We ran PBEsol + non-self-consistent spin-orbit coupling on rescaled r2SCAN geometries on a free-standing 1.65 nm diameter [100] nanowire of WSi2 in I4/mmm (51 atoms per repeat, as W17Si34) (remark: functionals differ widely on its moments) and found that its Fermi-level DOS per atom is 0.564 states/(eV atom). We ran optB88-vdW//rev-vdW-DF2 on the reaction Ru(EtCp)(dmpd)* → Ru(EtCp)* + dmpd* on Ru(10-11) (dmpd: 2,4-dimethylpentadienyl) (remark: this method puts whole depositions too far uphill) and found that its ΔE_rxn (species adsorbed separately) is -3.33 eV. We ran HSE06 at r2SCAN's lattice on C on P's site next to interstitial H in zinc-blende InP in F-43m (charge 0, C3v symmetry, local vibrational mode: the 3rd highest of 4, 2-fold degenerate) and found that its harmonic vibrational frequency (64-site supercell, single k-point) is 535 1/cm. When a surface In atom (bonded to 3 O, and to N of the adsorbate; 0.7 Å below the adsorbate-free surface's top heavy atom) beside intact adsorbed SiH3(NiPr2) on bare amorphous InGaZnO4 (coverage 0.86 per nm²) is calculated with HSE06 ΔSCF on r2SCAN+rVV10 geometries (remark: its lab check passed, but had no case like this; one small patch, and a learned potential made the glass; partly dissociated, with a bond stretched by over 18%; at best metastable, as a reacted form is lower; a bond of the surface opens), the indium 3d5/2 core-electron binding energy shift (ΔCEBE) from the same level in the substrate is 0.62 eV. When HfCl4 adsorbed on amorphous Si3N4 with 4.3 NH2 and 4.3 NH per nm² (coverage 0.86 per nm², intact) is calculated with RPA+rSE@PBEsol//r2SCAN+rVV10 (remark: not checked against measurements; one small patch, and a learned potential made the glass; the surface is metastable, as it has a lower form), the E_slab+ads − E_slab − E_ads,free is -2.16 eV. We ran scalar-relativistic r2SCAN on an isolated neutral Ti–Y atom pair (lowest electronic state found, relative to the separate atoms) (remark: not checked against measurements; r2SCAN's free Ti atom has a configuration that isn't the lowest in CCSD(T)) and found that its V(r = 1.5 Å) is 12.11 eV, its V(r = 1.6 Å) is 6.885 eV, its V(r = 1.8 Å) is 1.592 eV, its V(r = 2 Å) is -0.306 eV and its V(r = 2.2 Å) is -1.071 eV. When an O atom (bonded to 1 In and 2 Ga; 3.17 Å from the defect) at an O vacancy holding two H (charge +2; as one H on metal and a hydroxyl; the missing O was bonded to 1 In and 2 Ga; nearest metals Ga at 1.8 Å, In at 2.1 Å, Ga at 2.2 Å, In at 3.3 Å and Ga at 3.6 Å) in amorphous In-Ga oxide (In:Ga = 1:2) is calculated with HSE06 on r2SCAN geometries (remark: such values missed their lab check; a learned potential made the glass; the structure isn't a minimum in HSE06), the oxygen-17 quadrupolar coupling C_Q is -5.59 MHz. We ran LAK + Landauer transport on the face-centred cubic Al(111) contact with a 7-atomic-layer rocksalt-structure TaN(111) interlayer, N-terminated (listed from the bottom up, matched at 16:13:16 surface cells, strained by up to 0.5%, each crystal's close-packed rows turned from the last one's by 14° then 14°, the two leads aligned) (remark: the same calculation in r2SCAN missed its lab check on sharp joins of pure metals; an idealized interface) and found that its specific resistance (resistance × area) is 10.6 fΩ m², its mean electron reflection probability is 93.6 % and its G/A (Landauer) is 0.08824 ×10¹⁵ S/m². We ran r2SCAN-D4//ωB97X-D3(BJ) on Ni(CO)3(OH2) → Ni(CO)2(OH2) + CO (gas phase) (remark: not checked against measurements) and found that its 0 K bond dissociation energy is 1.38 eV. We ran r2SCAN ΔSCF on r2SCAN+rVV10 geometries on a Cl atom (in Cl3Ti; bonded to Ti, and to Hf of the surface; one of 2 alike) of the adsorbed product of the step O-H* + TiCl4 → O-TiCl3* + HCl on hydroxylated (-111) face of monoclinic-phase HfO2 bearing 2.3 terminal and 2.3 bridging OH groups per square nanometer (coverage 0.76 per nm²) (remark: not checked against measurements; the product may have lower forms) and found that its Cl 2p3/2 binding energy shift relative to Cl bonded to Ti in gas-phase TiCl4 is -2.10 eV, its Cl 2p3/2 XPS shift due to initial-state effects, relative to Ti-bound Cl in TiCl4 vapor is -1.00 eV and its final-state relaxation contribution to the Cl 2p3/2 chemical shift from chlorine bonded to titanium in the free TiCl4 molecule is -1.10 eV. We ran PBE0-D3(BJ) on gaseous RhH(PF3)4 and found that its dipole moment of the molecule, μ is 0.43 D, its HOMO level is -7.83 eV, its calculated ΔE_HOMO-LUMO is 6.44 eV, its zero-point energy (ZPE) is 132.1 kJ/mol, its S°(298 K) is 629 J/(mol K) and its strongest IR band position (harmonic) is 902 1/cm. When an isolated neutral As–Cd atom pair (lowest electronic state found, head-on collision, by centre-of-mass energy) is calculated with scalar-relativistic Hartree-Fock (remark: not checked against measurements), the distance of closest approach at 1000 eV is 0.645 angstrom and the distance of closest approach at 3000 eV is 0.4625 angstrom.